reaction Co(iPr-dad)2* → Co(CH3CH(CH3)NCHCNCH(CH3)CH3)(iPr-dad)* + H* on Co/Si-terminated CoSi(100) precovered with 3.8 I per nm², 1.56 nm² cell, iPr-dad: 1,4-diisopropyl-1,4-diazabutadiene by r2SCAN+rVV10//rev-vdW-DF2 (remark: the same calculation in rev-vdW-DF2 missed its lab check on clean surfaces' barriers; the energy of spin polarization is rev-vdW-DF2's; the search may have missed a lower arrangement of the layer; the slab's lower magnetic state isn't used) -> activation barrier from the adsorbed reactant 1.00 eV
reaction Al(acac)Cl* → AlCl* + acac* on Al/Cu-terminated θ-CuAl2(101), acac: acetylacetonate by rev-vdW-DF2 (remark: this method missed its lab check; DFT didn't follow the whole path) -> activation barrier from the adsorbed reactant 1.17 eV
dmpd (2,4-dimethylpentadienyl) H-loss step Ru(dmpd)2* → Ru(CH3C(CH)CHC(CH2)CH3)(dmpd)* + H* on Ru(0001) precovered with 7.5 NH per nm², 1.59 nm² cell, dmpd: 2,4-dimethylpentadienyl by r2SCAN+rVV10//rev-vdW-DF2 (remark: the same calculation in rev-vdW-DF2 missed its lab check on clean surfaces' barriers; the layer has a lower arrangement that the search missed) -> activation barrier from the adsorbed reactant 0.31 eV, energy of the transition state relative to the gas-phase reactant -0.23 eV
Ir–ring bond cleavage in adsorbed Ir(cyclo[C(CH2)CHCHCHCH]) on Ir(100), giving Ir* and cyclo[C(CH2)CHCHCHCH]* by rev-vdW-DF2 (remark: this method missed its lab check; an adsorbate's ring lies on the surface, and has nearly left its metal) -> activation barrier from the adsorbed reactant 1.48 eV
the reaction SiH2Cl2* → SiHCl2* + H* on Si-terminated TaSi2(10-12) precovered with 9.2 Cl per nm², 1.53 nm² cell by r2SCAN+rVV10//rev-vdW-DF2 (remark: the same calculation in rev-vdW-DF2 missed its lab check on clean surfaces' barriers; the surface itself rearranges; the layer rearranges into a lower form than its reference; it may split as it lands; the layer has a lower arrangement that the search missed; the barrier may be too high, as the path starts above the reactants' lowest state; counts from the reactant's rearranged layer; the top may be too high, as its layer is in a higher form than the reactant's; may include a further rebuilding of the surface; the layer is metastable) -> activation barrier from the adsorbed reactant 2.47 eV
the reaction Ni(acac)2* → Ni(acac)* + acac* on Ni/Si-terminated NiSi(111) precovered with 2.6 N(CH3)2 per nm², 1.54 nm² cell, acac: acetylacetonate by RPBE//rev-vdW-DF2 (remark: the layer rearranges into a higher form than its reference, and a lower one may exist; an adsorbed state may be short-lived; a lower path may have been missed; DFT didn't follow the whole path; the reactant is unbound in this method, so this means little; the top lies below the separated reactants or products) -> activation barrier from the adsorbed reactant -0.16 eV
reaction Mo(CH2CHCH2)Cp(CO)2* → Mo(CH2CHCH2)Cp(CO)* + CO* on Mo(321) precovered with 10.8 O per nm², supercell area of 1.67 nm² by RPBE//rev-vdW-DF2 (remark: an adsorbed state may be short-lived; it may split as it lands; the barrier may be far too high, as the path may not begin at the reactant's lowest pose; the saddle has no imaginary mode on a rigid slab; the reactant is unbound in this method, so this means little) -> activation barrier from the adsorbed reactant 3.25 eV
Al(CH3CH(CH2)CH3)2Cl* → Al(CH3CH(CH2)CH3)2* + Cl* on the Al-terminated D0₂₃ ZrAl3(110) surface by RPBE//rev-vdW-DF2 -> activation barrier from the adsorbed reactant 0.07 eV, energy of the transition state relative to the gas-phase reactant -0.09 eV
the reaction SiI3N(C(CH3)(NCH(CH3)2))(CH(CH3)2)* → SiI2N(C(CH3)(NCH(CH3)2))(CH(CH3)2)* + I* on Co/Si-terminated CoSi2(110) by r2SCAN+rVV10//rev-vdW-DF2 (remark: the same calculation in rev-vdW-DF2 missed its lab check; a lower, chelated state may have been missed; further bonds break past the saddle) -> activation barrier from the adsorbed reactant 0.35 eV
the reaction SiI2* → SiI* + I* on Si-terminated Mo5Si3(110) by RPBE//rev-vdW-DF2 -> activation barrier from the adsorbed reactant 0.31 eV, energy of the transition state relative to the gas-phase reactant -1.52 eV
reaction Al(iPr-amd)(C2H5)* → Al(iPr-amd)* + C2H5* on Al/Cu-terminated η2-CuAl(001) (axes b < c < a), iPr-amd: N,N'-diisopropylacetamidinate by optB88-vdW//rev-vdW-DF2 (remark: the same calculation in rev-vdW-DF2 missed its lab check) -> activation barrier from the adsorbed reactant 1.15 eV
dissociation of adsorbed Al(CH3CH(CH2)CH3)2(Cp) into Al(CH3CH(CH2)CH3)2 and Cp, both adsorbed, on Al-terminated Ni2Al3(10-11) by optB88-vdW//rev-vdW-DF2 (remark: the same calculation in rev-vdW-DF2 missed its lab check; an adsorbate's ring lies on the surface, and has nearly left its metal) -> activation barrier from the adsorbed reactant 0.25 eV
reaction Si2Cl6* → SiCl2SiCl3* + Cl* on Ni-terminated δ-Ni2Si(100) (axes b < a < c) precovered with 3.8 Cl per nm², supercell area of 1.05 nm² by RPBE//rev-vdW-DF2 (remark: the layer rearranges into a higher form than its reference, and a lower one may exist; DFT didn't follow the whole path; the reactant is unbound in this method, so this means little) -> activation barrier from the adsorbed reactant 0.89 eV
reaction Rh(EtCp)(cod)* → Rh(cyclo[CH2CH2CHCHCH2CHCHCH])(EtCp)* + H* on Rh(211), cod: 1,5-cyclooctadiene by optB88-vdW//rev-vdW-DF2 (remark: the same calculation in rev-vdW-DF2 missed its lab check; an adsorbate's ring lies on the surface, and has nearly left its metal) -> activation barrier from the adsorbed reactant 0.55 eV
Mo(OH)Cl4* dissociating to MoCl4* + OH* on Mo/Si-terminated tetragonal MoSi2 (110) by RPBE//rev-vdW-DF2 -> activation barrier from the adsorbed reactant 0.65 eV
elementary step Al(CH3)2Cl* → Al(CH3)2* + Cl* on CoAl(110) (Al/Co termination, PF3 precoverage 3.3 nm⁻²), supercell area of 0.91 nm² by rev-vdW-DF2 (remark: this method missed its lab check on clean surfaces' barriers; an adsorbate has partly split; the saddle is mainly another motion than the bond's breaking) -> activation barrier from the adsorbed reactant 0.13 eV
reaction HfH(cyclo[CCHCHCHCH])(NH)* → HfH(NH)* + cyclo[CCHCHCHCH]* on Hf/N-terminated HfN(100) by r2SCAN+rVV10//rev-vdW-DF2 (remark: the same calculation in rev-vdW-DF2 missed its lab check; a much lower path may exist) -> activation barrier from the adsorbed reactant 2.19 eV
the reaction cyclo[C(CH3)(SiI3)CHCHCHCH]* → (MeCp)* + SiI3* on Si-terminated HfSi(210) (axes b < c < a) by optB88-vdW//rev-vdW-DF2 (remark: the same calculation in rev-vdW-DF2 missed its lab check; an adsorbate has partly split; it probably has a faster way to split; further bonds break past the saddle) -> activation barrier from the adsorbed reactant 0.44 eV
reaction AlH(CH3)2* → AlH(CH3)* + CH3* on Al-terminated RuAl(100) precovered with 1.9 dmbd per nm², 1.61 nm² cell, dmbd: 2,3-dimethylbutadiene by rev-vdW-DF2 (remark: this method missed its lab check on clean surfaces' barriers) -> activation barrier from the adsorbed reactant 0.83 eV, energy of the transition state relative to the gas-phase reactant -0.94 eV
adsorbed cyclo[CH(SiI3)CHCHCHCH] → adsorbed cyclopentadienyl + adsorbed SiI3 on TiSi2(131) in the C54 structure, Si/Ti-terminated, axes a < b < c by r2SCAN+rVV10//rev-vdW-DF2 (remark: the same calculation in rev-vdW-DF2 missed its lab check; it probably has a faster way to split) -> activation barrier from the adsorbed reactant 0.20 eV, energy of the transition state relative to the gas-phase reactant -2.09 eV
Co(PF3)4* → Co(PF3)3* + PF3* on Co(0001) by optB88-vdW//rev-vdW-DF2 (remark: the same calculation in rev-vdW-DF2 missed its lab check) -> activation barrier from the adsorbed reactant 0.60 eV
CHCCHCHO* → CCHCHO* + CH* on Pt(111) by rev-vdW-DF2 (remark: this method missed its lab check; the saddle has no imaginary mode on a rigid slab) -> activation barrier from the adsorbed reactant 1.07 eV
Ti(CH3)Cl3* → Ti(CH3)Cl2* + Cl* step on Al-terminated Al3Ti(110) at a CH3CH(CH2)CH3 precoverage of 3.6 nm⁻², supercell area of 1.4 nm² by rev-vdW-DF2 (remark: this method missed its lab check on clean surfaces' barriers; the barrier may be too high, as the path starts above the reactants' lowest state; DFT didn't follow the whole path) -> activation barrier from the adsorbed reactant 1.03 eV, energy of the transition state relative to the gas-phase reactant 0.48 eV
reaction Al(N(CH3)2)3* → Al(N(CH3)2)2* + N(CH3)2* on Al/Ni-terminated NiAl(110) precovered with 3.0 (Cp) per nm², supercell area of 1.64 nm² by RPBE//rev-vdW-DF2 (remark: the layer rearranges into a higher form than its reference, and a lower one may exist; the reactant is unbound in this method, so this means little) -> activation barrier from the adsorbed reactant 1.84 eV